tin telluride in No. 225, on the lattice of GeTe
functional: DFT-PBE
remark: without LO-TO splitting
maximum zone-center phonon frequency (no LO-TO splitting): 98 cm⁻¹
expt.: unstrained SnTe (rock salt, Fm-3m): zone-centre TO phonon = 3.2 meV, or 25.8 cm⁻¹ (4 K)